Formula	Space group	Functional	Result
rhombohedral rhodium palladium hydride (RhPdH2)	R-3m	r2SCAN meta-GGA	density 10.39 g/cm³; E_compound − E_competing phases 62 meV/atom; cohesive energy 3.55 eV/atom; N(EF) 0.62 per eV per atom
orthorhombic intermetallic LiBi	Pnma	r2SCAN+rVV10	magnetic moment 0.00 μ_B/atom
tetragonal Mg2SeS	P-4m2	r2SCAN, for one domain at 0 K	absolute value of the piezoelectric charge constant d33 along the c axis 0.0 pC/N
tetragonal intermetallic OsGaAl	P4/nmm	r2SCAN+rVV10	enthalpy of formation -0.41 eV/atom
orthorhombic yttrium aluminum silicide (Y2AlSi2)	Immm	PBEsol, Reuss's bound at 300 K	PBEsol Reuss bulk modulus KR at 300 K 89.5 GPa
orthorhombic AcCuOS	Cmme	r2SCAN+D4	enthalpy of formation -2.25 eV/atom
WSi2As2P2	R3m	r2SCAN+rVV10 with independent particles and HSE06's gap	independent-particle electronic dielectric constant 14.49; difference in optical absorption threshold between polarizations 1.59 eV; theoretical maximum solar cell efficiency for a film 500 nm thick 15.3 %; linear absorption coefficient at a wavelength of 589 nm 8.94 per μm
orthorhombic SbF3	Ama2	r2SCAN+D3	magnetic moment 0.00 μ_B/atom